Computed values

HSE06 predicts that tetragonal Cs$_2$Na$_2$SeTe [P4mm, No. 99] has an E$_{form}$ of -1.17 eV atom⁻¹.

SCAN gives trigonal Mg$_3$Cu$_3$S$_4$Te$_2$ [P3m1, No. 156] (at 2 GPa) a DOS near E$_F$ (about ±0.4 eV) of 0.545 states/eV per atom.

LDA gives Pb2Sn2S3Se [R-3m] a volume of 24.7 Å³/atom.

r2SCAN+rVV10 predicts that monoclinic Pt$_3$Se$_4$Te$_2$ [C2/m, No. 12] has a DOS near E$_F$ (about ±0.4 eV) of 0.295 states/eV per atom.

PBEsol predicts that tetragonal magnesium sulphide [P4$_2$/mnm, No. 136] (-1% biaxial strain in the (110) plane) has a lowest Γ-point phonon frequency excluding acoustic modes (imaginary reported as negative) of 35.93 1/cm, a direction-averaged lattice contribution to the thermal conductivity at 300 K of 12.94 W/mK, a κ$_{ph}$(300 K) perpendicular to the c axis of 11.77 W/mK, a κ$_L$ along the c axis at 300 K of 15.28 W/mK and a mean phonon thermal conductivity κ$_{ph}$ at 300 K, excluding phonon-isotope scattering of 13.24 W/mK.

PET-OMat-S+D3(BJ) (machine-learned potential) predicts that rhombohedral Li$_4$CaAs$_2$ [R$\bar{3}$m, No. 166] has a volume of 16.8 Å³/atom.

PET-OMat-S (machine-learned potential) predicts that orthorhombic YScPdPt [Amm2, No. 38] has a volume of 20.7 Å³/atom.

PBEsol gives rhombohedral CuTaO$_3$ [R$\bar{3}$c, No. 167] (remark: doubtful) a hole conductivity effective mass (directional harmonic mean) of 2.324 m_0.

PBEsol predicts that elpasolite Cs$_2$KCuF$_6$ (-0.8% biaxial strain in the (111) plane) has a computed VBM–CBM gap of 1.13 eV.

r2SCAN predicts that tetragonal ordered Ba$_{0.5}$Sr$_{0.5}$O [P4/mmm, No. 123] has a volume of 19.4 Å³/atom.

r2SCAN+D3(BJ) predicts that monoclinic PbCdBr$_2$I$_2$ [C2/m, No. 12] (+3.38% shear strain between [010] and [001]) has an E$_{strain}$ of 1.529 meV/atom and a shearing stress of 0.401 GPa.

Experimentally, Na2Cs (P63/mmc) has a = 7.861, c = 13.062 Å (hexagonal Laves-type, 223 K). PBEsol gives Na2Cs [P63/mmc] a density of 1.836 g/cm³, a ⟨d$_{NN}$⟩ of 4.048 Å, a cell parameter a of 7.670 Å, a lattice parameter c of 12.70 Å and an avg. NN distance at the Cs site (16 neighbors) of 4.570 Å.